Simulation summary

- Ag3(AsF6)F6 (space group P-1): r2SCAN meta-GGA electrons per atom (filled shells, Ag 4d) 9.2, band centre from the valence band top (filled shells, Ag 4d) -2.82 eV, electrons per atom (filled shells, As 4s) 0.6, band centre from the valence band top (filled shells, As 4s) -10.79 eV, electrons per atom (filled shells, As 4p) 0.9, band centre from the valence band top (filled shells, As 4p) -7.04 eV
- LiSr2US5 (space group Cmc21): r2SCAN meta-GGA sizes of spin moments (with spin-orbit coupling, U) 1.06 μB
- Mn2Cm2O7 (space group Fd-3m): HSE06 hybrid DFT sizes of the largest moments within atomic spheres (Cm) 6.23 μB, sizes of the largest moments within atomic spheres (Mn) 2.83 μB
- Cs3LiNp3S8 (space group R-3m): r2SCAN+rVV10 volume 30.1 Å³ per atom
- Tl2AgF6 (space group P42/mnm): HSE06 hybrid DFT calculated band gap 0.00 eV
- La2NiRh (space group Amm2): r2SCAN meta-GGA interband ε2 (3 eV) 16, interband ε2 (5 eV) 6.5
- NiPdCuAl (space group I-4m2): r2SCAN meta-GGA nearest neighbours (Ni–Al) 2.56 Å, nearest neighbours (Ni–Cu) 2.56 Å, nearest neighbours (Pd–Cu) 2.56 Å
- ZrMoSi (space group Pnma): r2SCAN meta-GGA permittivity at 633 nm (ε1) 7.6, permittivity at 633 nm (ε2) 24
- Rh4Ir5Pt (space group C2/m): r2SCAN meta-GGA permittivity at 633 nm (ε1) -30, permittivity at 633 nm (ε2) 35
- Pb4ScTa3O13 (space group R3m): HSE06 hybrid DFT calculated band gap 2.69 eV
- K2TeSe3 (space group P21/c): r2SCAN+rVV10 elastic constant (C11) 24.8 GPa, elastic constant (C12) 3.7 GPa, elastic constant (C13) 6.6 GPa, elastic constant (C22) 35.3 GPa, elastic constant (C23) 4.7 GPa, elastic constant (C33) 30.5 GPa
- NiPtSb (space group P21/m): r2SCAN meta-GGA calculated band gap with spin-orbit coupling 0.00 eV
- C8H18BrLiN2O4 (space group Fdd2): r2SCAN+rVV10 bulk modulus 15 GPa
- Fr2K3H5 (space group C2/m): r2SCAN+rVV10 calculated least direct gap 3.03 eV, calculated band gap with spin-orbit coupling 2.99 eV, calculated least direct gap with spin-orbit coupling 3.01 eV
- Mg5Pd4Ag (space group P4/mmm): r2SCAN meta-GGA width of hyperbolic range 0.00 eV, mean interband ε2 from 800 to 2500 nm 25
- Fe13O14 (space group R-3): r2SCAN+U electrons per atom (filled shells, Fe 3d) 6.1, band centre from the Fermi level (filled shells, Fe 3d) -4.27 eV, electrons per atom (filled shells, O 2p) 5.3, band centre from the Fermi level (filled shells, O 2p) -4.50 eV